## CrVSe5 in P21/m
hybrid DFT (HSE06) results
calculated band-gap energy: 0.00 eV